DFT results

Nb2AsS10 (P21212), orbitals: As Nb S
functional: r2SCAN+D4
relative S-p weight at the valence band edge of the isolated layer: 28 %
As s-orbital character of the CBM in the freestanding monolayer: 18 %
As p-orbital character of the CBM in the freestanding monolayer: 4 %
Nb s-orbital character of the CBM in the freestanding monolayer: 0.00 %
Nb-d weight at the CBM (freestanding layer): 16 %
S s-orbital character of the CBM in the freestanding monolayer: 2 %